Crystal, Space group, Method, Remark, Enthalpy of mixing ΔH_mix from the Ama2 end members PbAl2O4 and SnAl2O4 [meV/atom]
SnPbAl4O8, Pm, revPBE, doubtful: it includes the strain energy of another functional's geometry, -3.272